Computed values

Q: What does hybrid DFT (HSE06) give for chalcopyrite silver indium selenide (+0.5% biaxial strain in the (110) plane)?
A: The relative change in the (110) interplanar spacing is -0.487 %.